Simulation summary

Task: estimate the r²SCAN result for wurtzite ZnS doped with 33.3% Mg on the cation sites (zero stress, one Zn$_{32}$Mg$_{16}$S$_{48}$ special quasirandom structure (SQS)) (remark: not checked against measurements).
Answer: longitudinal wave velocity along the c axis at constant electric displacement 6.14 km s⁻¹

Q: What does r²SCAN give for wurtzite ZnO doped with 8.33% Cd on the cation sites ((0001) film, +1% biaxial strain, one Zn$_{44}$Cd$_4$O$_{48}$ SQS) (remark: not checked against measurements)?
A: The longitudinal wave velocity along the c axis at constant electric displacement is 6.04 km s⁻¹.

Task: estimate the r²SCAN result for wurtzite Zn$_{0.67}$Mg$_{0.33}$O doped with 4.17% Be on the cation sites (zero stress, one Zn$_{30}$Mg$_{16}$Be$_2$O$_{48}$ special quasirandom structure (SQS)) (remark: not checked against measurements).
Answer: longitudinal wave velocity along the c axis at constant electric displacement 6.96 km s⁻¹

Task: estimate the r²SCAN+rVV10 result for wurtzite ZnS doped with 41.7% Mg on the cation sites (zero stress, one Zn$_{28}$Mg$_{20}$S$_{48}$ special quasirandom structure (SQS)) (remark: not checked against measurements).
Answer: longitudinal wave velocity along the c axis at constant electric displacement 6.21 km s⁻¹

Task: estimate the r²SCAN+rVV10 result for indium-doped wurtzite Zn$_{0.67}$Mg$_{0.33}$O (4.17% of the cation sites) with 2.08% compensating cation vacancies (zero stress, one Zn$_{29}$Mg$_{16}$In$_2$O$_{48}$ special quasirandom structure (SQS)) (remark: not checked against measurements).
Answer: longitudinal wave velocity along the c axis at constant electric displacement 6.39 km s⁻¹